{"compound": "AuTa2S6", "space_group": "C2/m", "method": "r2SCAN+rVV10", "resistivity–mean free path product along the worst axis [×10⁻¹⁶ Ω m²]": 535}
{"compound": "CoSn2", "space_group": "I4/mcm", "method": "DFT (r2SCAN)", "resistivity–mean free path product along the worst axis [×10⁻¹⁶ Ω m²]": 22.3}